DFT results

At the r²SCAN level, trigonal TaWAl10 [P312, no. 149] (-1.2% uniaxial strain along [11-20]) shows an energy relative to the unstrained cell of 1.480 meV/atom and a uniaxial stress, positive in tension of -2.576 GPa.
At the GFN1-xTB (tight binding) level, SiC [P3m1] (+2.4% biaxial strain in the (10-10) plane) shows an energy relative to the unstrained cell of 17.77 meV/atom and a mean in-plane stress, positive in tension of 10.17 GPa.
According to MACE-MPA-0 (machine-learned potential), an isolated sheet of carbon (-1% uniaxial strain in its plane, at right angles to a shortest lattice vector) has an energy relative to the unstrained cell of 2.316 meV/atom and a uniaxial stress, positive in tension of -2.860 N/m.
According to GGA-PBE, α-strontium disilicide (+2.25% biaxial strain in the (001) plane) has an energy relative to the unstrained cell of 5.568 meV/atom and a mean in-plane stress, positive in tension of 1.679 GPa.